Computed values

Calculations on a magnesium–arsenic defect pair (MgSi–AsSi) in 4H-silicon carbide [P6_3mc, #186] (4H polytype, charge -1, on the Si site with 4 C at 1.88 to 1.89 Å, atom: As with 4 C at 1.85 to 1.94 Å, part of the defect) with r2SCAN meta-GGA yield a Bader charge of As (ground state) of 1.36 e.